First-principles data

crystal; symmetry; theory; remark; calculated band gap [eV]
Ca6AsN2I3; C2/m; hybrid DFT (HSE06); -; 2.84
RbCs5F6; C2/m; hybrid DFT (HSE06); -; 7.29
NpPrCs2O6; Fm-3m; hybrid DFT (HSE06); 4f levels left out; 3.03
CuRbCl3; C2/c; hybrid DFT (HSE06); -; 2.76
CrK2O3; C2/c; hybrid DFT (HSE06); -; 3.50
Mn2NaS4; P2/m; hybrid DFT (HSE06); -; 0.00
orthorhombic FeLaO3; Pnma; hybrid DFT (HSE06); -; 3.65
Ce3ZrO7; Cmcm; r2SCAN+U; -; 0.00
Rb(H2)(SeH); Pmc21; hybrid DFT (HSE06); -; 4.32
NiTeO2; R-3m; r2SCAN+U; -; 0.00
CH5ClN6; P2_1/c; r2SCAN+rVV10; -; 4.35
PuAgNaI6; P312; r2SCAN+rVV10; -; 0.10
CdCaLi2Sb2; Pmc2_1; hybrid DFT (HSE06); -; 0.94
HfAg3RbSe4; P-43m; hybrid DFT (HSE06); -; 2.11
Al2BaCl8; P2/c; hybrid DFT (HSE06); -; 6.94
KMnHP3O10; P-1; hybrid DFT (HSE06); -; 3.12
KAgTiF6; P312; hybrid DFT (HSE06); -; 4.62
Sc4C3; I-43d; hybrid DFT (HSE06); -; 1.01
Ni5Mn24; C2; DFT (r2SCAN); -; 0.00
Pt2FeMg; P4/mmm; hybrid DFT (HSE06); -; 0.00
KHSe3; P-1; hybrid DFT (HSE06); -; 1.82
InKRb2Sb2; Ibam; hybrid DFT (HSE06); -; 1.40
CsRbSe2H2; I4/m; r2SCAN+rVV10; -; 3.41
B11 TiAu; P4/nmm; DFT (r2SCAN); -; 0.00
Eu3SbO7; Cmcm; hybrid DFT (HSE06); -; 2.83
Li2TeI6; R-3; r2SCAN+rVV10; -; 2.17
HfCaLi2Cl8; P-1; hybrid DFT (HSE06); -; 4.94
Ba3P2S8; R-3m; hybrid DFT (HSE06); -; 2.70
MnTlNaI6; P312; r2SCAN+U+rVV10; -; 0.00
C16H12N6O6; P21/c; hybrid DFT (HSE06); -; 2.26
ZnFe3O13P3; P2_1/m; hybrid DFT (HSE06); -; 3.27
Bi2MgCa2; Ibam; hybrid DFT (HSE06); -; 1.25